DFT results

At the HSE06 level, Y4In2O9 in Cm, monoclinic shows a calculated band gap of 3.75 eV.